Simulation summary

Compound  Symmetry  Case  Functional  Remark  Result
the gas-phase oxygen transfer Ru(C2H5)Cp(CO) + N2O → RuO(C2H5)Cp(CO) + N2  -  -  r2SCAN-D4//ωB97X-D3(BJ)  the same calculation in ωB97M-V missed its lab check on activation energies; one step's saddle wasn't found in DFT  enthalpy change from the isolated reactants to the transition state of step 1 of 2 on the S = 1 surface at 298 K 132.3 kJ/mol
otherwise H-covered Si(110)  -  reaction PH3(g) → PH2* + H* (dissociative adsorption) at two bonded surface atoms (bare Ge and bare Ge), 1.25 nm² cell  transition-state theory on HSE06-D3(BJ)//r2SCAN+rVV10 with a CCSD(T) cluster correction  r2SCAN+rVV10 missed its lab check on barriers  lg(k/s⁻¹), adsorbed state → TS, at 800 °C 8.2; lg(k/s⁻¹), adsorbed state → TS, at 1000 °C 8.9
layered hexagonal AlN doped with 33.3 cat% Gd, held flat  -  clamped to the wurtzite phase's (0001) plane at +1% biaxial strain, one quasi-random Al32Gd16N48 cell  HSE06 on r2SCAN+rVV10 geometries  not checked against measurements; 4f levels left out  anion-aligned VBM shift from the wurtzite film 0.66 eV; conduction-band minimum (CBM) position vs. that of the WZ film, with energies lined up at the anions -0.44 eV
clean Ru(0001)  -  C atom (bonded to 2 O, and to 3 Ru of the surface) of intact adsorbed CO2, coverage 0.99 per nm²  PBEsol ΔSCF on r2SCAN+rVV10 geometries  not checked against measurements  XPS chemical shift of C 1s vs. C bonded to 2 O in CO2(g) (adsorbate-free surface work function added) -5.92 eV
interstitial F at the coincidence interface of RuAl(110) with N-terminated TiN(111)  -  one solute atom per 1.64 nm², matched at 13:21 surface cells, rotated by 11.3°, TiN strained by 1.7% and -1.2%  RPBE  the same calculation in r2SCAN missed its lab check; an idealized interface, with no sites tried inside the TiN; a lower, rearranged form isn't counted  effect of solute on work of separation, per solute atom, Rice-Wang (positive = cohesion-enhancing, negative = embrittling), RuAl-side fracture surface carrying the solute -2.86 eV
hexagonal Hf3Cu4Ge2  #189  r2SCAN structure  r2SCAN+SOC + Boltzmann transport with a constant mean free path  the same calculation in r2SCAN missed its lab check  ordinary Hall effect (OHE) coefficient in a weak a-axis magnetic field at 295 K (negative for electrons) -6.48 ×10⁻¹⁰ m³/C; ordinary Hall resistivity per unit field ρ_H/B at 295 K for weak B along c (negative for electron-like conduction) 1.21 ×10⁻¹⁰ m³/C; directional mean of the ordinary Hall coefficient for ω_cτ ≪ 1 at 295 K (R_H < 0 for electrons) -3.92 ×10⁻¹⁰ m³/C
a-Al2O3 surface covered with fluorine at 7.2 atoms/nm²  -  inhibitor layer of (dimethylamino)trimethylsilane (bound by SiMe3(NMe2) → SiMe3(NMe2)*), 1.11 nm² cell  HSE06-D3(BJ)//r2SCAN+rVV10  r2SCAN+rVV10 missed its lab check on layers' densities and losses; one more molecule would fit; one patch of a glass that a learned potential made; the slab has a lower form  full-layer coverage, until sites run out or further molecules gain over 0.5 eV less than the first 0.9 molecules per nm²
amorphous SiO2 surface with OH at an areal density of 4.1 nm⁻²  -  O atom (in C4H11OSi; bonded to C and Si; accepting an H bond from O) of the adsorbed product of the step O-H* + SiMe3(OEt) → O-SiMe2(OEt)* + CH4, coverage 0.69 per nm²  HSE06 ΔSCF on r2SCAN+rVV10 geometries  its lab check passed, but had no case like this; one small patch, and a learned potential made the glass; the surface is metastable, as it has a lower form; the product may have lower forms  O 1s core-electron binding energy (CEBE) from the adsorbate-free substrate's vacuum level on a scale anchored to one measured line 537.93 eV; O 1s binding energy shift relative to the substrate peak -0.24 eV